Computed values

Calculations on fluorinated MgO(111) with a bridging-F density of 13.1 nm⁻² and a HF coverage of 6.6 nm⁻² (0.92 nm² supercell) with r2SCAN+rVV10 (remark: a rebuilt layer, which a real surface needn't reach; from a provisional projection) yield a mean ICOHP of the intact back bonds to F, O before the modification (surface Mg bonded to 1 F of the added atoms) of -1.37 eV and a mean ICOHP of the intact back bonds to F, O after the modification (surface Mg bonded to 1 F of the added atoms) of -1.40 eV.